Simulation summary

C7H6BrNO [P2_12_12_1, no. 19]; r2SCAN+rVV10; H–O nearest-neighbor distance: 1.01 Å; C–H nearest-neighbor distance: 1.08 Å; C–N nearest-neighbor distance: 1.28 Å; dNN(C–C): 1.38 Å; C–Br nearest-neighbor distance: 1.90 Å
NaMgCrF6 [P-31c, no. 163]; r2SCAN+U; Cr–F nearest-neighbor distance: 1.92 Å; Mg–F nearest-neighbor distance: 1.99 Å; Na–F nearest-neighbor distance: 2.32 Å